Simulation summary

| compound | case | theory | remark | solution energy (taking up α-cristobalite and giving off monoclinic HfO2) [eV per Si] |
|---|---|---|---|---|
| freestanding (100)-oriented HfO2 thin film 6 cation layers thick, cut from the ferroelectric orthorhombic Pca2_1 phase | polar axis c, 1×2 cell, bare, doped with 1 Si for Hf per 51 Å² cell, dopants in the middle layers | one-shot HSE06 on r2SCAN+rVV10 orbitals and geometries | not checked against measurements; includes the doped film's leaving its phase | 0.469 |